At the r2SCAN and HSE06 level, BaCrTeO6 (space group C2) shows a stiffness coefficient c46 of -22.2 GPa.
According to r2SCAN and HSE06, SrCu4TiO(PO4)4 (space group P4212) has a stiffness coefficient c11 of 181 GPa, a stiffness coefficient c12 of 21.5 GPa, a stiffness coefficient c13 of 54.3 GPa, a stiffness coefficient c33 of 131 GPa, a stiffness coefficient c44 of 24.3 GPa and a stiffness coefficient c66 of 51.2 GPa.
At the r2SCAN meta-GGA level, SrIr₂P₂ (space group P3₂21) shows a stiffness coefficient c11 of 202 GPa, a stiffness coefficient c12 of 117 GPa, a stiffness coefficient c13 of 98.6 GPa, a stiffness coefficient c33 of 255 GPa, a stiffness coefficient c44 of 75.3 GPa and a stiffness coefficient c14 of 10.0 GPa.
According to r2SCAN meta-GGA, CdBeSe₂ (space group Cm) has a stiffness coefficient c44 of 31.8 GPa, a stiffness coefficient c55 of 31.0 GPa, a stiffness coefficient c66 of 21.0 GPa, a stiffness coefficient c15 of 1.8 GPa, a stiffness coefficient c25 of 6.4 GPa and a stiffness coefficient c35 of -10.2 GPa.
At the r2SCAN+rVV10 and r2SCAN level, BaCaZnAs2 (space group Cmc21) shows a stiffness coefficient c44 of 24.0 GPa, a stiffness coefficient c55 of 34.8 GPa and a stiffness coefficient c66 of 47.3 GPa.
According to r2SCAN+rVV10 and r2SCAN, SrAg₂SnSe₂S₂ (space group C2) has a stiffness coefficient c46 of -0.1 GPa.
At the r2SCAN meta-GGA level, bismuth titanate (space group Pc) shows a stiffness coefficient c44 of 41.8 GPa, a stiffness coefficient c55 of 59.9 GPa, a stiffness coefficient c66 of 68.9 GPa, a stiffness coefficient c15 of -12.7 GPa, a stiffness coefficient c25 of 6.0 GPa and a stiffness coefficient c35 of -0.8 GPa.
According to r2SCAN+rVV10 and r2SCAN, C₈H₄O₄Sn (space group C2) has a stiffness coefficient c46 of -2.0 GPa.
According to r2SCAN meta-GGA, CdZnS₂ (space group Pmc2₁) has a stiffness coefficient c44 of 21.4 GPa, a stiffness coefficient c55 of 20.1 GPa and a stiffness coefficient c66 of 21.2 GPa.
At the r2SCAN meta-GGA level, Ga₂SbP (space group I4̄2d) shows a stiffness coefficient c11 of 112 GPa, a stiffness coefficient c12 of 46.2 GPa, a stiffness coefficient c13 of 47.5 GPa, a stiffness coefficient c33 of 109 GPa, a stiffness coefficient c44 of 57.1 GPa and a stiffness coefficient c66 of 55.6 GPa.
At the r2SCAN meta-GGA level, Sr₂ZnSnO₅ (space group Cmc2₁) shows a stiffness coefficient c11 of 215 GPa, a stiffness coefficient c12 of 25.6 GPa, a stiffness coefficient c13 of 16.2 GPa, a stiffness coefficient c22 of 102 GPa, a stiffness coefficient c23 of 52.4 GPa and a stiffness coefficient c33 of 67.0 GPa.
At the r2SCAN meta-GGA level, Li₂In₂SiS₆ (space group Cc) shows a stiffness coefficient c11 of 60.6 GPa, a stiffness coefficient c12 of 22.2 GPa, a stiffness coefficient c13 of 16.9 GPa, a stiffness coefficient c22 of 42.9 GPa, a stiffness coefficient c23 of 15.1 GPa and a stiffness coefficient c33 of 65.3 GPa.
According to r2SCAN+U and PBEsol+U, Ba₅Mo₂O₁₀ (space group Cc) has a stiffness coefficient c46 of 2.8 GPa.
According to r2SCAN+rVV10 and r2SCAN, aluminum monotelluride (space group R3m) has a stiffness coefficient c11 of 77.7 GPa, a stiffness coefficient c12 of 20.7 GPa, a stiffness coefficient c13 of 8.9 GPa, a stiffness coefficient c33 of 27.7 GPa, a stiffness coefficient c44 of 8.4 GPa and a stiffness coefficient c14 of 2.1 GPa.
At the r2SCAN+rVV10 and r2SCAN level, SnGe₃Se₄ (space group Pm) shows a stiffness coefficient c46 of 1.8 GPa.
At the r2SCAN meta-GGA level, LaY₇O₁₂ (space group I2₁2₁2₁) shows a stiffness coefficient c11 of 212 GPa, a stiffness coefficient c12 of 109 GPa, a stiffness coefficient c13 of 110 GPa, a stiffness coefficient c22 of 211 GPa, a stiffness coefficient c23 of 110 GPa and a stiffness coefficient c33 of 215 GPa.